Computed values

Within HSE, Al_Si near the SiO2/Al0.25Ga0.75N polar-face interfaces (d = 2.4 Å into a-SiO2 from the metal-polar (0001) Al0.25Ga0.75N interface (#1), 4 O nearest neighbours) (remark: one site in one model; shallow levels aren't counted) is found to have an equilibrium trap charge state with the Fermi level at Ev of Al0.25Ga0.75N of 1 e and a stable charge state at the CBM of Al0.25Ga0.75N of -1 e.